Calculated properties

Compound & System & Method & C$_Q$(¹¹⁵In) [MHz] & Atomic spin population (Voronoi partitioning) [electrons] \\
\hline
bixbyite In$_2$O$_3$ & Al$_{\mathrm{In}}$-Al$_{\mathrm{In}}$ pair, charge +1, spin 1/2, on the In site with 6 O at a mean 2.18 Å and the In site with 6 O at a mean 2.19 Å, about C1 symmetry, nucleus: In with 6 O at 2.13 to 2.25 Å, 3.88 Å from the atom with the most spin & PBEsol on HSE06 geometries & -90.0 & 0.001 \\